Nb(CH3)3Cl2* dissociation to Nb(CH3)3Cl* + Cl* over Si-precovered, Si-terminated NbSi2(10-12) (13.7 adatoms/nm²), 1.53 nm² cell | harmonic transition-state theory on RPBE//rev-vdW-DF2 (remark: the layer has a lower arrangement that the search missed; the barrier may be too high, as the path starts above the reactants' lowest state; may be too fast, as any rise to the separated fragments isn't counted) | log₁₀ of the surface reaction probability per collision from the gas phase at 300 °C -18.8